Calculated properties

Formula; Space group; Functional; Mean atomic volume [Å³/atom]
Fe3GaN; Pm-3m, cubic; PBEsol; 10.0